DFT results

crystal  symmetry  case  functional  remark  result
hydroxylated monoclinic HfO2(-111) surface carrying 2.3 terminal and 2.3 bridging OH per nm², modified by F substitution of OH at 3.1 per nm²  -  recoil ejection of HfF2 from the surface, HfF2 incl. shared ligands, outward surface-normal kick, 5 Hf-O, 1 F-Hf surface bonds, Hf 1.85 Å below the top atom, 1.31 nm² cell, 0 K  r²SCAN  -  average Hf-O bond length to the surface before the kick 2.20 angstrom; d(F–Hf) for the bond to the surface before the kick 2.04 angstrom; mean Hf–F bond distance within the group prior to the kick 2.04 angstrom; total Bader charge of the group before recoil 1.27 e; net atomic charge from Bader analysis of the Hf atom about to be kicked 2.70 e; avg. Bader charge (bonded Hf neighbors, pre-kick) 2.65 e
uncoated TiN(100) substrate  -  ordered monolayer of the amine C4H11N (R-NH2 → RNH2*, R = butyl), molecules packed at 4.48 per nm², 2 to a cell  rev-vdW-DF2  not checked against measurements  monolayer formation energy per molecule from the uncoated substrate and the vapor (negative values favorable) -1.07 eV; reaction energy per unit area relative to the uncoated surface and gas-phase molecules (negative = favorable) -4.8 eV/nm²; substrate work function before coating 3.19 eV
Ga2O3 with an amorphous structure  -  O atom (bonded to 3 Ga at 1.85 to 1.92 Å), pristine, quenched model 5  LAK on r²SCAN geometries  such values missed their lab check; a learned potential made the glass  ¹⁷O C_Q 5.39 MHz
loss of one H atom from adsorbed SiH2F to the Co/Si-terminated CoSi2(110) surface, leaving SiHF* and H*  -  -  RPBE//rev-vdW-DF2  not checked against measurements  ΔE_rxn (species adsorbed separately) 0.13 eV
amorphous multicomponent oxide with In, Ga and Zn cations in a mole ratio of 3:2:1  -  O atom (neighbours Ga at 1.88 Å (which has 4 O), Ga at 1.95 Å (5 O), In at 2.18 Å (6 O), Zn at 2.22 Å (5 O); 3.56 Å from the defect) at interstitial H (charge -1; as H on metal; nearest metals Ga at 1.6 Å, Zn at 1.8 Å, Ga at 2.9 Å, Ga at 3.2 Å and In at 3.4 Å)  LAK on r²SCAN geometries  such values missed their lab check; a learned potential made the glass; usually not the lowest form at this charge  ¹⁷O C_Q 3.43 MHz; ηQ 0.66
HfN  #225  tin diffusion by exchange with a vacancy, N-site substitutional–vacancy pair, vacancy also on the N site  r²SCAN  this method missed its lab check  activation energy of diffusion at a fixed vacancy concentration 2.74 eV
near-interface O dangling bond back-bonded to two Hf for amorphous HfO2 on monolayer WS2  -  1.5 Å from interface 2 on the amorphous HfO2 side  HSE06+D3(BJ)  one site in one model; this method missed its lab check  trap energy above the valence band of 1L WS2, +1/-1 transition 0.11 eV
h-BN  -  nitrogen–boron complex (NB–BN), at the measured lattice, charge -1, spin 1/2, about C1 symmetry, nucleus: N with 3 B at 1.43 to 1.47 Å, 2.6 Å from the atom with the most spin  r²SCAN on HSE06 geometries  this charge is never the stable one; in a test radical the isotropic part was over 25% off the all-electron value  ¹⁴N Fermi contact hyperfine constant -3.12 MHz; dipolar hyperfine coupling T of ¹⁴N (A∥ = A_iso + 2T) -0.46 MHz